Calculated properties

[r²SCAN] La2Pd2Si in C2/c, No. 15: average interband contribution to Im(ε) in the 800–2500 nm range = 38
[r²SCAN] Fr2PbF4 in I4/mmm, No. 139: average atomic basin volume of francium from Bader analysis = 41.9 Å3, average atomic basin volume of lead from Bader analysis = 20.6 Å3, average atomic basin volume of fluorine from Bader analysis = 17.9 Å3
[r²SCAN] BaMgCuGa in R3m, No. 160: nearest-neighbour Mg–Cu distance = 2.63 angstrom, nearest-neighbour Mg–Ga distance = 2.71 angstrom, nearest-neighbour Ba–Cu distance = 3.17 angstrom
[r²SCAN with spin–orbit coupling] CsRb2NpO5 in Immm: r2SCAN band gap with spin-orbit coupling = 0.90 eV
[r²SCAN] La6In5Al in Immm, No. 71: ΔEf = -0.59 eV per atom
[r²SCAN] Y2RuInC in P4/mmm: volume-normalized absorption cross section of a small nanosphere in water (400–700 nm) = 14 μm²/μm³, volume-normalized absorption cross section of a small nanosphere in water (700–1350 nm) = 6.8 μm²/μm³
[r²SCAN] K3PmDy2O6 in C2/m, No. 12: electron effective mass at 6° from [101] = 0.67 m0, me* along b = 0.70 m0, electron effective mass at 10° from [10−1] = 0.72 m0
[r²SCAN+rVV10] K3Y3ZrSe8 in R-3m, No. 166: average volume per atom = 29.6 Å^3/atom
[r²SCAN] Sc6Ge2PSe3 in C2/m, No. 12: volume-normalized absorption cross section of a small nanosphere in water (400–700 nm) = 16 μm²/μm³, volume-normalized absorption cross section of a small nanosphere in water (700–1350 nm) = 5.4 μm²/μm³
[r²SCAN] Mg3Ge6P8 in P4332, No. 212: bulk-to-shear modulus ratio = 1.62, longitudinal sound velocity vL = 5.33 km/s, transverse speed of sound = 3.11 km/s, mean sound speed = 3.44 km/s, T_Debye = 365 K, minimum phonon thermal conductivity = 0.81 W m-1 K-1
[r²SCAN] Pd3Au4Zn2 in Immm, No. 71: nearest-neighbour Au–Zn distance = 2.52 angstrom, nearest-neighbour Pd–Zn distance = 2.63 angstrom, closest Pd–Pd contact distance = 2.83 angstrom
[r²SCAN+rVV10] C6H2PO2F5 in P21, No. 4: mh* along a = 2.3 m0, effective hole mass parallel to b = 9.3 m0
[r²SCAN+U] CaFe2Sb2(PO4)6 in R-3, No. 148: logarithmic volume derivative of the magnetic moment = 0.00, inverse volume compressibility = 70.5 GPa
[HSE06] Tl3Bi2TiTe6 in C2/m: calculated E_gap = 0.82 eV
[r²SCAN+U] RbAgNiF6 in P312, No. 149: NV (300 K) = 1.7e+21 cm^-3, energy separation to the next valence band of the same spin = 0.00 eV, separation of the valence-band edges of the two spin channels = 0.17 eV
[r²SCAN] LaYCo8B2 in P6/mmm, No. 191: calculated E_gap = 0.00 eV
[r²SCAN shifted to the HSE06 gap] BaMgIrO6 in P312, No. 149: ordinary index no at 589 nm (E ⊥ c) = 1.94, nc(589 nm) = 2.01
[r²SCAN] ScHfCo2 in Fm-3m, No. 225: imaginary part of the interband dielectric function at 0.5 eV = 4.3, imaginary part of the interband dielectric function at 0.75 eV = 3.4, imaginary part of the interband dielectric function at 1 eV = 3.9, imaginary part of the interband dielectric function at 1.25 eV = 9.0, imaginary part of the interband dielectric function at 1.5 eV = 13, imaginary part of the interband dielectric function at 2 eV = 13
[r²SCAN+rVV10] alpha-TcCl3: electron density-of-states effective mass = 13 m0, conduction band effective density of states Nc at 300 K = 1.2e+21 cm^-3, CB1–CB2 separation within the CBM spin channel = 0.08 eV, effective mass (holes) = 30 m0, hole DOS mass mdh = 17 m0, NV (300 K) = 1.8e+21 cm^-3
[r²SCAN] Sc5HfGa6 in Immm, No. 71: width of the photon-energy range with hyperbolic dispersion = 0.00 eV, average interband contribution to Im(ε) in the 800–2500 nm range = 31
[r²SCAN] Ca4Ag2Au5 in P2/m, No. 10: width of the photon-energy range with hyperbolic dispersion = 0.00 eV, average interband contribution to Im(ε) in the 800–2500 nm range = 24
[r²SCAN] Ag6In2Al in C2/c: per-atom electron population of the occupied Ag(4d) states = 9.8, occupied Ag 4d band centre relative to EF = -5.36 eV, per-atom electron population of the occupied In(5s) states = 1.4, occupied In 5s band centre relative to EF = -5.73 eV, per-atom electron population of the occupied In(5p) states = 2.4, occupied In 5p band centre relative to EF = -3.48 eV
[r²SCAN] CsHIF7 in P-1, No. 2: energy spacing of the two uppermost valence bands = 0.15 eV
[r²SCAN+rVV10] TlZn2NpBr8 in R-3, No. 148: energy separation to the next valence band of the same spin = 0.08 eV, separation of the valence-band edges of the two spin channels = 0.95 eV